{"formula": "La4NiSn8", "sg": "Pmm2", "case": "(010) surface, ending in half a plane of La2Sn4 over La2NiSn4", "xc": "r²SCAN", "work function [eV]": 3.28}